Relaxed structures from a DFT study of La on Zr's site next to Ta on Zr's site in ZrO2 (P21/c)

They can include metastable forms, forms that only their symmetry keeps from distorting, and reference structures, such as a clean host or a free molecule. Many lattices were held, and may come from another functional. Learned potentials proposed many of the starting structures, and made any amorphous part.

A supercell with the defect (1 La, 96 O, 1 Ta and 46 Zr atoms, charge -1, net moment 1 μB), relaxed in HSE06:
144
Lattice="-4.2917 -10.4497 -5.2508 4.2917 -10.4497 5.2508 -11.1685 5.2249 5.2802" pbc="T T T"
Zr -3.353 -10.224 -3.699
O -4.956 -9.118 -2.71
O -4.506 -11.798 -2.455
O -4.508 -6.582 -2.507
O -2.624 -14.781 -1.828
O -2.606 -9.557 -1.821
O -7.776 -9.55 -1.839
O -2.656 -4.39 -1.812
Zr -6.06 -10.672 -1.514
Zr -6.067 -5.451 -1.529
Zr -3.814 -13.283 -1.085
Zr -8.971 -8.06 -1.091
Zr -3.828 -8.067 -1.092
O -2.083 -17.439 -0.822
O -7.261 -12.167 -0.79
O -2.106 -12.156 -0.781
O -7.256 -6.952 -0.797
O -2.106 -6.966 -0.8
O -12.404 -6.947 -0.779
O -5.384 -14.4 -0.112
O -0.242 -14.379 -0.131
O -10.532 -9.184 -0.109
O -5.404 -9.187 -0.106
O -0.207 -9.202 -0.111
O -10.513 -3.956 -0.103
O -5.415 -3.974 -0.109
O -0.223 -3.984 -0.11
O -0.093 -19.483 0.021
O -4.935 -11.719 0.147
O -10.076 -6.495 0.139
O -4.93 -6.505 0.117
O -3.052 -13.949 0.808
O -8.209 -8.727 0.805
O -3.085 -8.73 0.794
O -13.25 -3.544 0.821
O -8.21 -3.487 0.823
O -3.097 -3.543 0.858
Zr -1.317 -18.065 1.107
Zr -6.497 -12.837 1.114
Zr -1.325 -12.819 1.101
Zr -11.645 -7.62 1.115
Zr -6.497 -7.622 1.105
Zr -1.362 -7.614 1.102
Zr -11.616 -2.389 1.139
Zr -6.496 -2.381 1.109
Zr -1.351 -2.428 1.123
Zr -4.248 -15.439 1.54
Zr 0.914 -15.444 1.524
Zr -9.403 -10.229 1.549
Zr -4.254 -10.232 1.544
Ta 0.837 -10.21 1.502
Zr -9.392 -5.005 1.543
Zr -4.273 -5.024 1.538
Zr 0.911 -5.007 1.519
Zr -4.24 0.223 1.524
O -2.545 -16.565 1.823
O -2.564 -11.359 1.849
O -7.689 -11.343 1.846
O -7.671 -6.099 1.816
O -2.548 -6.126 1.847
O -7.686 -0.877 1.843
O -2.525 -0.89 1.822
O -12.819 -6.133 1.877
O -5.811 -14.322 2.519
O -0.669 -14.334 2.499
O -10.966 -9.095 2.525
O -5.825 -9.105 2.518
O -0.835 -9.101 2.469
O -10.95 -3.882 2.543
O -5.819 -3.878 2.514
O -0.662 -3.899 2.518
O -5.813 1.344 2.516
O -0.202 -11.789 2.72
O -5.359 -6.58 2.745
O -5.352 -17.02 2.765
O -5.366 -11.789 2.769
O -10.499 -11.736 2.785
O -10.49 -6.566 2.762
O -0.214 -6.56 2.751
O -10.5 -1.345 2.779
O -5.358 -1.339 2.755
O 1.34 -9.591 3.32
O -3.489 -14.785 3.437
O -8.632 -9.561 3.427
O -8.631 -4.343 3.443
O -8.639 0.898 3.441
O -8.625 -14.787 3.451
O -3.515 -9.574 3.45
O -3.504 -4.352 3.452
Zr -6.92 -15.891 3.749
Zr -1.762 -10.657 3.712
Zr -6.91 -10.65 3.743
Zr -6.918 -5.447 3.735
Zr -1.788 -5.436 3.735
Zr -6.928 -0.215 3.733
Zr -12.073 -10.664 3.76
Zr -12.059 -5.459 3.756
Zr -12.081 -0.229 3.753
Zr -4.67 -13.271 4.169
Zr 0.456 -13.312 4.173
Zr -9.769 -13.243 4.188
Zr -9.825 -8.06 4.167
Zr -4.683 -8.054 4.166
Zr 0.415 -8.016 4.153
Zr -9.824 -2.841 4.179
Zr -4.682 -2.835 4.16
Zr -9.847 2.398 4.172
O -8.078 -6.993 4.41
O 2.162 -12.37 4.51
O -2.957 -12.173 4.467
O -8.089 -12.146 4.49
O -2.958 -6.956 4.464
O -8.116 -1.725 4.465
O -6.242 -3.951 5.127
O -6.24 -9.175 5.15
O -1.106 -9.165 5.151
O -5.777 -6.473 5.348
O -10.941 -11.668 5.401
O -5.768 -11.707 5.396
O -0.633 -11.714 5.372
O -10.914 -6.492 5.374
O -0.646 -6.481 5.388
O -10.943 -1.285 5.405
O -5.79 -1.268 5.387
O -10.874 3.886 5.516
O -9.057 -8.771 6.045
O 1.281 -8.773 6.001
O -3.903 -3.501 6.049
O -3.925 -8.711 6.075
O -9.09 -3.524 6.083
O -9.043 1.691 6.063
Zr -7.371 -7.586 6.353
Zr -2.211 -7.613 6.372
Zr -7.352 -2.376 6.362
Zr -5.121 -10.211 6.803
Zr -5.095 -5.004 6.779
O -8.672 -6.149 6.917
O -8.547 -11.36 7.111
O -3.362 -6.086 7.084
O -8.548 -0.897 7.109
O -6.552 -3.758 7.725
O -6.706 -9.127 7.787
O -6.131 -6.634 7.921
La -7.838 -5.355 9.037
